Simulation summary

With SevenNet-l3i5 (machine-learned potential), we obtain for a neutral Si vacancy (site 3 of 7) in SnSi13 (space group I-4m2) (28-atom cell, Sn-rich) a ΔE$_{f}$ of 2.73 eV.
With WC, we obtain for the (010) surface plane of ordered Mg$_{0.5}$Zn$_{0.5}$O (space group #26) (d$_{slab}$ = 5.6 Å) an ionization potential of 5.33 eV.